In4N2PAs (space group P3m1), Ge substituting for P, 1 in 4 / DFT (PBEsol) / substitution energy 1.21 eV